Simulation summary

monoclinic HfO2 [P21/c], Lu on Hf's site next to interstitial Cu, charge +1, spin 1/2, about C1 symmetry, nucleus: Cu with 4 O at 1.90 to 1.92 Å and 2 Hf at 2.55 Å, part of the defect and with the most spin by DD-PBE0 on HSE06 geometries (remark: transition-metal guests' couplings missed their lab check; the orbital term is left out, and may be large) → axial hyperfine parameter b of copper-63 (A∥ = a$_{iso}$ + 2b) -250 MHz